DFT results

We ran LAK on r2SCAN geometries on GaN (P63mc) with Mg on 2.78% of the Ga sites (1.2×10²¹ cm⁻³) (periodic array of neutral dopants, at the undoped r2SCAN lattice, no spin-orbit coupling) (remark: the same calculation in HSE06 missed its lab check) and found that its rise of the absorption edge (undoped host with as many holes in rigid bands) is 0.272 eV, its optical effective mass (undoped host with as many holes in rigid bands) is 1.46 m_e and its unscreened plasma energy (undoped host with as many holes in rigid bands) is 1.07 eV. We ran r2SCAN on GaAs (F-43m) with Sn on 3.12% of the Ga sites (6.9×10²⁰ cm⁻³) (periodic array of neutral dopants, at the undoped r2SCAN lattice, no spin-orbit coupling) (remark: the same calculation in HSE06 missed its lab check) and found that its rise of the absorption edge (undoped host with as many electrons in rigid bands) is 0.798 eV, its optical effective mass (undoped host with as many electrons in rigid bands) is 0.198 m_e and its unscreened plasma energy (undoped host with as many electrons in rigid bands) is 2.19 eV. We ran LAK on r2SCAN geometries on InGaZnO4 (R3m) with Hf on 25% of the Ga sites (3.1×10²¹ cm⁻³) (crystal with Ga and Zn in separate layers, periodic array of neutral dopants, at the undoped r2SCAN lattice, no spin-orbit coupling) (remark: the same calculation in HSE06 missed its lab check) and found that its rise of the absorption edge (undoped host with as many electrons in rigid bands) is 1.960 eV, its optical effective mass (undoped host with as many electrons in rigid bands) is 0.646 m_e and its unscreened plasma energy (undoped host with as many electrons in rigid bands) is 2.56 eV. We ran LAK on r2SCAN geometries on InP (space group F-43m) doped with 3.1×10²⁰ cm⁻³ C occupying 1.56% of the P sublattice (periodic doping, neutral charge state, lattice vectors held at pristine r2SCAN+rVV10 values, SOC off) (remark: the same calculation in HSE06 missed its lab check) and found that its rise of the absorption edge (undoped host with as many holes in rigid bands) is 0.209 eV, its optical effective mass (undoped host with as many holes in rigid bands) is 0.537 m_e and its unscreened plasma energy (undoped host with as many holes in rigid bands) is 0.887 eV. We ran LAK on r2SCAN geometries on InP (space group F-43m) doped with 7.3×10²⁰ cm⁻³ Si occupying 3.7% of the P sublattice (periodic doping, neutral charge state, lattice vectors held at pristine r2SCAN+rVV10 values, SOC off) (remark: the same calculation in HSE06 missed its lab check) and found that its rise of the absorption edge (undoped host with as many holes in rigid bands) is 0.347 eV, its optical effective mass (undoped host with as many holes in rigid bands) is 0.555 m_e and its unscreened plasma energy (undoped host with as many holes in rigid bands) is 1.34 eV. When InAs (space group F-43m) doped with 6.6×10²⁰ cm⁻³ Mg occupying 3.7% of the In sublattice (periodic doping, neutral charge state, lattice vectors held at pristine r2SCAN+rVV10 values, SOC off) is calculated with LAK on r2SCAN geometries (remark: the same calculation in HSE06 missed its lab check), the rise of the absorption edge (undoped host with as many holes in rigid bands) is 0.382 eV, the optical effective mass (undoped host with as many holes in rigid bands) is 0.494 m_e and the unscreened plasma energy (undoped host with as many holes in rigid bands) is 1.35 eV. We ran TASK on r2SCAN geometries on InAs (F-43m) with S on 3.12% of the As sites (5.6×10²⁰ cm⁻³) (periodic array of neutral dopants, at the undoped r2SCAN+rVV10 lattice, no spin-orbit coupling) (remark: the same calculation in HSE06 missed its lab check; the sampled k-points may miss some valleys) and found that its rise of the absorption edge (undoped host with as many electrons in jellium) is 1.363 eV, its optical effective mass (undoped host with as many electrons in jellium) is 0.261 m_e and its unscreened plasma energy (undoped host with as many electrons in jellium) is 1.71 eV. We ran r2SCAN on GaN:O (P6_3mc, N_O = 9.2×10²⁰ cm⁻³, substitutional on 2.08% of the N sublattice) (neutral dopants in a periodic supercell, undoped r2SCAN lattice parameters, without SOC) (remark: the same calculation in HSE06 missed its lab check) and found that its rise of the absorption edge (undoped host with as many electrons in rigid bands) is 1.330 eV, its optical effective mass (undoped host with as many electrons in rigid bands) is 0.420 m_e and its unscreened plasma energy (undoped host with as many electrons in rigid bands) is 1.73 eV.